Computed values

Calculations on ScIn2GaO6 in R3, rhombohedral with PBEsol yield a reciprocal of the direction-averaged inverse hole effective mass of 2.086 mₑ and a formation energy referenced to the R3 phases of ScIn3O6 and ScGa3O6 of 11.55 meV/atom.

With PBEsol, we obtain for HfSiC2 in P3m1, trigonal a reciprocal of the direction-averaged inverse hole effective mass of 0.793 mₑ.

Calculations on SnSiGeO6 in P2, monoclinic with LDA (remark: doubtful) yield a reciprocal of the direction-averaged inverse hole effective mass of 2.562 mₑ.

Calculations on Zn3WN4 in Pmn2_1, orthorhombic with LDA yield a reciprocal of the direction-averaged inverse hole effective mass of 1.377 mₑ.

With LDA, we obtain for a freestanding sheet of Sn2SeS3 in P-3m1, trigonal (1L) a reciprocal of the direction-averaged inverse hole effective mass of 0.426 mₑ.

With PBE, we obtain for low cristobalite (SiO2) a reciprocal of the direction-averaged inverse hole effective mass of 1.784 mₑ.

Calculations on r-BN in R3m with MS2 yield a reciprocal of the direction-averaged inverse hole effective mass of 0.932 mₑ.

Calculations on Al4PAs3 in Pmm2, orthorhombic with LDA (remark: doubtful) yield a reciprocal of the direction-averaged inverse hole effective mass of 0.243 mₑ.

Calculations on YLuTaNbO8 in P2 with PBE yield a reciprocal of the direction-averaged inverse hole effective mass of 1.890 mₑ and a formation energy referenced to the P2 phases of Lu2TaNbO8 and Y2TaNbO8 of 0.460 meV/atom.

With PBE, we obtain for cubic double perovskite Sr2ScTaO6 (remark: doubtful) a reciprocal of the direction-averaged inverse hole effective mass of 1.316 mₑ.

Calculations on Mg2Zn2SnSiO8 in Imm2, orthorhombic with r2SCAN+D3(BJ)-ATM (remark: doubtful) yield a reciprocal of the direction-averaged inverse hole effective mass of 1.391 mₑ.

Calculations on Cs3AgCl4 in Pm-3m, cubic with PBEsol (remark: doubtful) yield a reciprocal of the direction-averaged inverse hole effective mass of 1.332 mₑ.

With PBE+D3, we obtain for In3Al2As5 in Imm2, orthorhombic a reciprocal of the direction-averaged inverse hole effective mass of 0.337 mₑ.

With PBEsol, we obtain for In6Ga6P9SbAs2 in Pm, monoclinic (remark: doubtful: the gap is so narrow that the bands may be inverted) a reciprocal of the direction-averaged inverse hole effective mass of 0.093 mₑ.

Calculations on a sheet of WSSe in P-3m1 (2 layers) with PBE+D3(BJ) yield a reciprocal of the direction-averaged inverse hole effective mass of 0.721 mₑ.

With r²SCAN, we obtain for YScTa2O8 in P2, monoclinic (remark: doubtful) a reciprocal of the direction-averaged inverse hole effective mass of 2.683 mₑ.

Calculations on HfWO5 in Cc with PBE (remark: doubtful) yield a reciprocal of the direction-averaged inverse hole effective mass of 2.873 mₑ.

Calculations on a sheet of SnO in Pmn21 (3 layers) with PBE+D3(BJ) (remark: doubtful) yield a reciprocal of the direction-averaged inverse hole effective mass of 1.860 mₑ.

Calculations on ZrSnSiGeO8 in Pmmm, orthorhombic with PBEsol yield a reciprocal of the direction-averaged inverse hole effective mass of 2.089 mₑ and a highest phonon frequency at q = 0 for the cell used in the calculation of 865.0 cm^-1.

With RPBE+D3, we obtain for a freestanding sheet of SiS2 in P4_2/nmc, tetragonal (number of layers: 2) (remark: doubtful) a reciprocal of the direction-averaged inverse hole effective mass of 0.649 mₑ.

With PBEsol, we obtain for CdMgAl3GaO8 in R3m (remark: doubtful) a reciprocal of the direction-averaged inverse hole effective mass of 1.211 mₑ.

Calculations on Cd5HgS3TeSe2 in Pm with mBJ yield a reciprocal of the direction-averaged inverse hole effective mass of 0.440 mₑ.

With GLLB-SC, we obtain for PAsO4 in Pnma a reciprocal of the direction-averaged inverse hole effective mass of 2.378 mₑ.

Calculations on InAlO3 in R32, rhombohedral with PBEsol (remark: doubtful) yield a reciprocal of the direction-averaged inverse hole effective mass of 1.748 mₑ.